Simulation summary

Calculations on Pd$_\text{Ga}$ in wurtzite GaN [P6$_3$mc, hexagonal] (charge 0, spin 3/2, about C3v symmetry, nucleus: Ga with 4 N at 1.93 to 1.95 Å, 3.2 Å from the atom with the most spin, mean of 3 alike) with DD-PBE0 on HSE06 geometries (remark: the sign means little, as η is near 1) yield a ⁶⁹Ga quadrupole coupling constant of 4.46 MHz.

With r2SCAN on HSE06 geometries, we obtain for substitutional technetium on the gallium site in monoclinic gallia (charge +2, spin 1, on the Ga site with 6 O at a mean 2.00 Å, about C1 symmetry, nucleus: Ga with 6 O at 1.91 to 2.16 Å, 3.13 Å from the atom with the most spin) a ⁶⁹Ga quadrupole coupling constant of 20.1 MHz and a spin density integrated over the atom's Voronoi cell of 0.012 electrons.